First-principles data

crystal & space group & functional & result \\
\hline
LiBeN & P21/c & r2SCAN with HSE06 band edges & p-type limit of E_F − E_V 0.69 eV; n-type doping limit below the CBM -0.11 eV \\
LiScO2 & I41/amd & r2SCAN with HSE06 band edges & p-type limit of E_F − E_V 1.29 eV; n-type doping limit below the CBM 0.22 eV \\
SnCd2GeP4 & I-4 & r2SCAN with HSE06 band edges & p-type limit of E_F − E_V 0.16 eV; n-type doping limit below the CBM -0.16 eV \\
8H-zinc sulfide & - & r2SCAN with HSE06 band edges & p-type limit of E_F − E_V -0.34 eV; n-type doping limit below the CBM 0.16 eV \\
WLu2O6 & P2/c & r2SCAN with HSE06 band edges & p-type limit of E_F − E_V 1.59 eV \\
dicalcium plumbide (Ca2Pb) & Pnma & r2SCAN with HSE06 band edges & p-type limit of E_F − E_V -1.17 eV; n-type doping limit below the CBM -0.56 eV \\
Au3SnP7 & P21/m & r2SCAN with HSE06 band edges & p-type limit of E_F − E_V -0.68 eV; n-type doping limit below the CBM -0.33 eV \\
Ga7InN8 & Cm & r2SCAN with HSE06 band edges & p-type limit of E_F − E_V 0.04 eV; n-type doping limit below the CBM -1.12 eV \\